r2SCAN meta-GGA gives Sc2Co (No. 140) a spin moment of Sc of 0.00 μB and a spin moment of Co of 0.87 μB.